{"formula": "zinc-blende ZnS(110), with one H2S for each top Zn, a third of them split into SH and H", "case": "etch step *Zn + *SH + HBr(g) → *Zn-Br + H2S(g) (HBr turning SH into H2S), 1.22 nm² cell", "xc": "r2SCAN+rVV10", "remark": "the reference surface relaxed to a lower form; the saddle covers only part of the step", "Zn-Br separation at the saddle point (bond formed in the reaction) [angstrom]": 2.77, "S-H separation at the saddle point (bond formed in the reaction) [angstrom]": 1.40, "Br-H separation at the saddle point (bond broken in the reaction) [angstrom]": 2.14, "S-Zn separation at the saddle point (bond broken in the reaction) [angstrom]": 2.41, "lower limit of the imaginary vibrational frequency at the transition state [cm^-1]": 48}
{"formula": "pristine amorphous InGaZnO4", "case": "etch step *ZnBr + HBr(g) → *ZnBr-Br + H (on 1 O) (HBr splitting its H-Br bond; once the site has reacted with 1 HBr), at a site with one Zn that starts bonded to O at 1.95, O at 2.03, O at 2.04 and Br at 2.41 Å, 1.16 nm² cell", "xc": "r2SCAN+rVV10", "remark": "one patch of a glass that a learned potential made", "Zn-Br distance at the transition state (a bond that the reaction forms) [Å]": 3.18, "scissile Br–H bond length in the transition structure [angstrom]": 1.58, "lower limit of the transition-state imaginary vibrational frequency [cm^-1]": 218}